hydroxylated (101) face of α-cristobalite SiO<sub>2</sub> with 4.9 OH nm⁻² present as single silanols, band of the umbrella of CH3 bonded to N (6 modes per cell) at the reacting site before the step O-Mo(NMe2)3* → O-MoH(NMe2)2* + MeN=CH2 (earlier: Mo(NMe2)4 binds at O-H and loses NMe2 as HNMe2), supercell cross-section 1.6 nm² by r2SCAN+rVV10 (remark: such values missed their lab check in r2SCAN+rVV10) → ω<sub>harm</sub> (intensity-weighted mean) 1425 cm-1, harmonic wavenumber with deuterium substituted for hydrogen 1078 cm-1